When monoclinic Ba2Pb3SnS6 (barium lead tin sulfide) (C2) is calculated with LDA (remark: doubtful: it includes the strain energy of another functional's geometry), the mixing enthalpy with respect to C2/m Ba5SnS6 and C2/m Pb5SnS6 is 4.647 meV per atom.